Computed values

At the r2SCAN+rVV10 level, an arsenic substitutional on selenium (As(Se)) (next to 2 Ag, 3 Ca and 1 Y) in calcium yttrium silver selenide (Ca2YAgSe4) (P2/m) (1 in 16) shows a net spin magnetisation per cell of 1 μ_B and a largest local spin magnetic moment μ_spin of 0.272 μ_B.
At the GGA-PBEsol level, a tantalum substitutional on hafnium (Ta(Hf)) in ordered Hf0.5Zr0.5O2 (I4_1md) (1 in 4) shows a net spin magnetisation per cell of 0.953 μ_B and a largest local spin magnetic moment μ_spin of 0.372 μ_B.
According to HSEsol+SOC, Bi2AgO3F (P2_1/m) has a calculated minimum vertical band gap of 2.928 eV and an orientationally averaged effective hole mass (harmonic average) of 1.136 m₀.
According to r²SCAN, a nitrogen substitutional on oxygen (N(O)) (site 2 of 4) in JBW-type silicon dioxide (1 in 24) has a net spin magnetisation per cell of 1 μ_B and a largest local spin magnetic moment μ_spin of 0.604 μ_B.
At the rVV10 level, a neutral antimony-on-tellurium antisite (Sb(Te)) (next to 3 Sb and 3 Sn) in SnSbTe3 (P-1) (30-atom cell) shows a N(E) within ~0.4 eV of EF of 0.519 states/eV per atom.
Experimentally, bulk In0.5Ga0.5Sb (alloy, F-43m) has a band gap of 0.34 eV. According to r²SCAN, the (010) ordered In0.5Ga0.5Sb surface (Pmn2_1) (18.0 Å film) has a calculated bandgap of 0.53 eV.
At the PET-OMat-S (machine-learned potential) level, the La-Zr-Pd compound LaZrPd2 (P4/mmm) shows a ΔEf of -0.67 eV atom⁻¹.
According to GGA-PBEsol, a (10-10) slab of Ga-Bi compound Ga3Bi (P6_3/mmc) (11.4 Å film) has a calculated bandgap of 0.00 eV.
According to GGA-PBEsol, lanthanum cobalt nitride (La6Co2N) (C2/m) has a cell volume per atom of 27.5 Å³ per atom.
At the PET-OMAD-S (machine-learned potential) level, the Ir-Cu-Al-Ga compound Ir4CuAlGa2 (Amm2) shows a compression modulus of 228 GPa.
According to HSE, a neutral nickel monovacancy (v(Ni)) (next to 4 Ni, 6 Pt and 2 V) in V-Pt-Ni compound VPt5Ni6 (Immm) (36-atom cell) has a N(E) within ~0.4 eV of EF of 0.738 states/eV per atom.
At the r²SCAN level, a cadmium substitutional on chromium (Cd(Cr)) in copper chromium tantalum sulfide (Cu2Cr3TaS8) (R-3m) (1 in 6) (remark: not the ground state) shows a ΔE_sub of 2.17 eV.
According to HSE, a (001) slab of Sc-Ru-Sn compound ScRu4Sn6 (I-42m) (14.6 Å film) has a calculated bandgap of 0.00 eV.
According to HSEsol, the Mg-Ir compound MgIr8 (I4/mmm) has a calculated bandgap of 0.00 eV.
According to LDA, B substituting for C in MgLa2CoC (P4/mmm) (1 in 6) has a N(E) within ~0.4 eV of EF of 0.665 states/eV per atom.
At the GGA-PBEsol level, a (10-10) slab of Zr-Ru-In compound Zr6RuIn (R-3) (7.0 Å film) shows an electron work function of 3.75 eV.
According to r²SCAN, a (110) slab of chromium titanium telluride (CrTi2Te4) (C2/m) (7.2 Å film) has a N(E) within ~0.2 eV of EF of 0.423 states/eV per atom, a spin polarisation in the vicinity of the Fermi level of 95.89 % and a largest local spin magnetic moment μ_spin of 3.751 μ_B.
At the HSE06+D3 level, a nanosheet of LiO2Cl (P4_2/ncm) (2 layers) shows an electron affinity of 1.15 eV.
According to HSE12s, a germanium substitutional on silicon (Ge(Si)) (site 1 of 2) in CdMgSi2P4 (I-4) (1 in 8) has a calculated widest DOS gap near the Fermi level EF of 2.045 eV and a calculated HOMO-LUMO gap of 2.045 eV.
At the MACE-MPA-0 (machine-learned potential) level, the Hf-Ir compound Hf2Ir (I4/mmm) shows a ΔEf of -0.66 eV atom⁻¹.
At the HSEsol level, Ru substituting for Rh in V2WRh (P4/mmm) (1 in 8) shows a N(E) within ~0.4 eV of EF of 0.752 states/eV per atom.
At the GGA-PBEsol level, a (010) film of Al2BAs3 (about 11 Å thick (on the ordered crystal's own axes)) shows an IP of 4.62 eV.
At the PBEsol+D3(BJ) level, the (11-20) AlInPSb surface (P3m1) (10.6 Å film) (remark: doubtful: it includes the strain energy of another functional's geometry) shows a specific surface energy of 0.69 J/m^2.
At the r²SCAN level, a scandium substitutional on hafnium (Sc(Hf)) in a sheet of ZrHfS2Te2 (1 in 6) (remark: doubtful) shows an electron work function of 5.48 eV.
According to LDA, the Zr-Au-Cu compound ZrAuCu4 (F-43m) has a N(E) within ~0.4 eV of EF of 0.443 states/eV per atom.
At the HSE level, a (001) slab of Fe-Co-Ni compound FeCoNi (Pnma) (3.7 Å film) shows a N(E) within ~0.2 eV of EF of 0.319 states/eV per atom, a spin polarisation in the vicinity of the Fermi level of -33.83 % and a largest local spin magnetic moment μ_spin of 3.376 μ_B.
At the r²SCAN level, a neutral antimony-on-bismuth antisite (Sb(Bi)) in calcium bismuth antimonide (Ca4Bi2Sb) (I-42d) (28-atom cell) shows a mean outward relaxation of the nearest neighbours around the defect of -0.043 Å and a maximum host-atom displacement Δr_max of 0.053 Å.
According to GGA-PBEsol, a ruthenium substitutional on iron (Ru(Fe)) (site 2 of 2) in iron thallium tin oxide (Fe2TlSnO6) (R3) (1 in 8) has a ΔE_sub of 1.46 eV.
According to HSE, a nanosheet of Sn2MnO2Cl2 (C2/m) (2 layers) (remark: not the ground state) has an IP of 6.14 eV.
At the r²SCAN level, a neutral iron monovacancy (V(Fe)) in iron cobalt hafnium silicide (FeCoHfSi2) (I-4m2) (25-atom cell) shows a N(E) within ~0.4 eV of EF of 0.491 states/eV per atom.
At the HSE level, a (10-10) slab of hafnium iridium aluminum silicide (Hf3IrAl3Si2) (P-62m) (17.0 Å film) shows a N(E) within ~0.2 eV of EF of 0.402 states/eV per atom.
At the BEEF-vdW level, a neutral carbon interstitial defect (C(i)) in magnesium rhodium tin germanide (Mg2Rh4SnGe) (P4/mmm) (32-atom cell) shows a N(E) within ~0.4 eV of EF of 0.491 states/eV per atom.